rubidium metazirconate (Cmcm)
functional: r2SCAN with spin-orbit coupling, ΔSCF scaled to measurement
E_abs(Bi³⁺, A band): 3.04 eV